First-principles data

When BaAg₂In₅ in Immm, #71 is calculated with r2SCAN, the shear elastic modulus is 24 GPa and the elastic modulus is 61 GPa. We ran r2SCAN on Zn₃Al₂Te₆ in R3, #146 and found that its shear elastic modulus is 21 GPa and its elastic modulus is 53 GPa. When FeCo₁₀B₃ in Cmc2₁, #36 is calculated with r2SCAN, the shear elastic modulus is 90 GPa and the elastic modulus is 239 GPa. When Cu₁₁Mn₁₃O₃₂ in C2/m, #12 is calculated with r2SCAN, the shear elastic modulus is 58 GPa and the elastic modulus is 156 GPa. When B1 magnesium telluride is calculated with r2SCAN+rVV10, the shear elastic modulus is 35 GPa and the elastic modulus is 86 GPa. When PuNi3-type ThFe3 in R-3m is calculated with r2SCAN, the shear elastic modulus is 47 GPa and the elastic modulus is 123 GPa. We ran r2SCAN on Mg₆SeS₅ in C2/m, #12 and found that its shear elastic modulus is 55 GPa and its elastic modulus is 134 GPa. When rock-salt zinc oxide is calculated with r2SCAN, the shear elastic modulus is 75 GPa and the elastic modulus is 198 GPa. As measured, ZnO (hexagonal, P63mc) has a shear modulus of 45 GPa (polycrystal, 293 K). As measured, ZnO (wurtzite, P63mc) has a Young's modulus of 124 GPa (Voigt average from measured single-crystal stiffnesses). When ilmenite potassium metaantimonate is calculated with r2SCAN, the shear elastic modulus is 36.9 GPa and the elastic modulus is 95.5 GPa. When CaAu₃Si in P4/nmm, #129 is calculated with r2SCAN, the shear elastic modulus is 23 GPa and the elastic modulus is 65 GPa. When AlSiCN in P3m1, #156 is calculated with r2SCAN, the shear elastic modulus is 157 GPa and the elastic modulus is 380 GPa. When Mg2HgZn2Se5 in I-4m2 is calculated with r2SCAN+rVV10, the shear elastic modulus is 20 GPa and the elastic modulus is 53 GPa.